cubic Ga4Bi3Sb in P-43m, #215 by WC → density of states within about 0.4 eV of the Fermi energy 0.093 states/eV per atom
ThCr2Si2-type BaRh2As2 in I4/mmm, #139 by TM → density of states within about 0.2 eV of the Fermi energy 0.631 states/eV per atom